DFT results

When Cd4SSeTe2 (space group Pm) is calculated with PBEsol, the lattice parameter a is 7.208 Å, the lattice parameter b is 4.401 Å, the unit cell dimension c is 7.619 Å, the volumetric mass density is 5.605 g/cc, the average nearest-neighbour interatomic distance is 2.628 Å and the conventional-cell β is 90.02 deg.